DFT results

Task: estimate the r²SCAN result for an antimony–platinum defect pair (Sb(Si)–Pt(Si)) in silicon (Si) (N↑ − N↓ equivalent to 1 μB at q = 0 and 0 μB at q = -1) (remark: the spin is unsure).
Answer: mass-weighted displacement ΔQ between the charge states (0/-1) 4.80 amu^½ Å and largest displacement of an atom between the charge states (0/-1) 0.28 Å

Q: What does HSE06 give for a hydrogen–tantalum defect pair (H(i)–Ta(Hf)) in ordered Hf0.5Zr0.5O2 (space group Pc) (N↑ − N↓ equivalent to 0 μB at q = +2 and 1 μB at q = +1) (remark: one charge is never the lowest (negative U); the pair isn't bound at some charges)?
A: The mass-weighted displacement ΔQ between the charge states (+2/+1) is 1.62 amu^½ Å and the largest displacement of an atom between the charge states (+2/+1) is 0.11 Å.

Task: estimate the HSE06 result for an oxygen–hydrogen defect pair (O(i)–H(i)) in β-gallium(III) oxide (N↑ − N↓ equivalent to 1 μB at q = +2 and 0 μB at q = +1) (remark: the pair isn't bound at some charges).
Answer: mass-weighted displacement ΔQ between the charge states (+2/+1) 3.17 amu^½ Å and largest displacement of an atom between the charge states (+2/+1) 0.30 Å

Q: What does DD-r2SCAN give for Ge on Al's site next to a vacancy of O in alpha-Al2O3 (space group R-3c) (net spin 0 μB at charge +3 and 1 μB at charge +2, in a metastable form at charge +3) (remark: one charge is never the lowest (negative U); the pair isn't bound at some charges)?
A: The mass-weighted displacement ΔQ between the charge states (+3/+2) is 2.82 amu^½ Å and the largest displacement of an atom between the charge states (+3/+2) is 0.28 Å.

Task: estimate the DD-r2SCAN result for the nitrogen-vacancy (NV) center (V(C)–N(C)) in diamond (carbon) (N↑ − N↓ equivalent to 1 μB at q = 0 and 2 μB at q = -1) (remark: may be a broken-symmetry spin state).
Answer: mass-weighted displacement ΔQ between the charge states (0/-1) 0.37 amu^½ Å and largest displacement of an atom between the charge states (0/-1) 0.06 Å

Q: What does r²SCAN give for a hydrogen–carbon defect pair (H(i)–C(Si)) in alpha-quartz silica (space group P3_221) (M_tot = 1 μ_B at q = 0, M_tot = 0 μ_B at q = -1, metastable state at q = -1) (remark: it has rearranged away from the named sites; one charge is never the lowest (negative U))?
A: The mass-weighted displacement ΔQ between the charge states (0/-1) is 2.81 amu^½ Å and the largest displacement of an atom between the charge states (0/-1) is 0.45 Å.

Task: estimate the HISS result for yttrium at the germanium position (Y(Ge)) in α-quartz germania (N↑ − N↓ equivalent to 2 μB at q = +1 and 1 μB at q = 0) (remark: it has rearranged away from the named sites; the same atoms are lower as another defect; the spin is unsure).
Answer: mass-weighted displacement ΔQ between the charge states (+1/0) 11.34 amu^½ Å and largest displacement of an atom between the charge states (+1/0) 0.83 Å

Task: estimate the HSE06 result for near-interfacial O_i defect in an a-Al2O3/a-In3GaZn2O8 stack (in a-In3GaZn2O8, 2.6 Å from interface 2, nearest neighbours 1 O + 1 Zn (q = +1) and 1 Ga + 1 In + 1 Zn (q = -2)) (remark: one site in one model; the glass itself may hold the carrier; its depth differs with its charge; this method missed its lab check; includes rebonding).
Answer: mass-weighted displacement ΔQ between the charge states (0/-2) 14.4 amu^½ Å

Q: What does HSE06 give for germanium at the yttrium position (Ge(Y)) in cubic yttria (Y site, CN = 6 (O), d_avg = 2.28 Å, M = 1 μB (q = 0), 0 μB (q = -1)) (remark: one charge is never the lowest (negative U))?
A: The mass-weighted displacement ΔQ between the charge states (0/-1) is 5.40 amu^½ Å and the largest displacement of an atom between the charge states (0/-1) is 0.64 Å.

Task: estimate the DD-r2SCAN result for C on Si's site next to P on Si's site in 4H-SiC (space group P63mc) (on the quasi-cubic site of Si and the quasi-cubic site of Si, net spin 0 μB at charge +1 and 1 μB at charge 0) (remark: one charge is never the lowest (negative U)).
Answer: mass-weighted displacement ΔQ between the charge states (+1/0) 2.77 amu^½ Å and largest displacement of an atom between the charge states (+1/0) 0.51 Å

Task: estimate the r²SCAN result for interstitial oxygen (O(i)) in rutile tin dioxide (N↑ − N↓ equivalent to 1 μB at q = +1 and 0 μB at q = 0) (remark: one charge would lose its carrier to a band).
Answer: mass-weighted displacement ΔQ between the charge states (+1/0) 3.98 amu^½ Å and largest displacement of an atom between the charge states (+1/0) 0.28 Å

Q: What does DD-r2SCAN give for a vacancy–carbon defect pair (V(Al)–C(N)) in aluminum nitride (AlN) (N↑ − N↓ equivalent to 1 μB at q = -1 and 0 μB at q = -2) (remark: one charge is never the lowest (negative U))?
A: The mass-weighted displacement ΔQ between the charge states (-1/-2) is 1.18 amu^½ Å and the largest displacement of an atom between the charge states (-1/-2) is 0.14 Å.